First-principles data

transition-state theory on optB88-vdW//r2SCAN+rVV10 (no better than guessing on published processes) predicts that the initial uptake of MoOCl4 after the inhibitor aniline (100 Pa; a full layer wherever it stays) on pristine TiN(100) against an amorphous SiO₂ surface carrying 4.1 OH groups per nm² (partial pressure of the precursor: 10 Pa) (remark: r2SCAN+rVV10 missed its lab check on sticking probabilities; first steps on ideal surfaces, not a film's selectivity; one patch of a glass that a learned potential made; the limits are for a further step that takes 1 s or no time; the slab has a lower form; this approach missed its lab check on selectivity; uptake on TiN(100) is rough) has a log₁₀ of uptake rate on TiN(100) over SiO₂ (lower limit, 250 °C) of -10.1, a log₁₀ of uptake rate on TiN(100) over SiO₂ (lower limit, 400 °C) of -10.9, a log₁₀ of uptake rate on TiN(100) over SiO₂ (lower limit, 550 °C) of -11.4, an upper end of the estimated range of log10 of the TiN(100)-to-SiO₂ uptake rate ratio at 250 °C of -2.1, an upper end of the estimated range of log10 of the TiN(100)-to-SiO₂ uptake rate ratio at 400 °C of -1.9 and an upper end of the estimated range of log10 of the TiN(100)-to-SiO₂ uptake rate ratio at 550 °C of -1.7.